Simulation summary

DD-PBE0 on HSE06 geometries predicts that W on Hf's site next to interstitial O in monoclinic HfO2 [P21/c] (charge +1, spin 1/2, about C1 symmetry, nucleus: W with 7 O at 1.87 to 2.29 Å, part of the defect, 3.72 Å from the atom with the most spin) (remark: transition-metal guests' couplings missed their lab check; this charge is never the stable one; the isotropic part lacks core polarization) has a dipolar hyperfine constant T(¹⁸³W) (A∥ = A_iso + 2T) of -0.11 MHz.

PBEsol on HSE06 geometries gives La on Zr's site next to W on Hf's site in HfZrO4 [Pc] (polar orthorhombic phase, Hf and Zr in alternate (001) planes, charge -2, spin 3/2, about C1 symmetry, nucleus: W with 6 O at 2.05 to 2.21 Å, part of the defect and with the most spin) (remark: transition-metal guests' couplings missed their lab check; the orbital term is left out, and may be large; the isotropic part lacks core polarization) a dipolar hyperfine constant T(¹⁸³W) (A∥ = A_iso + 2T) of -3.19 MHz.